CoPtAl₂ (#4), -0.75% uniaxial strain along [100]
functional: r2SCAN
net magnetic moment μ: 0.3 μ_B/atom

WNi₂Si₃ (#26), -1.5% biaxial strain in the (100) plane
functional: PET-OMAD-S (machine-learned potential)
V/N: 13 A^3/atom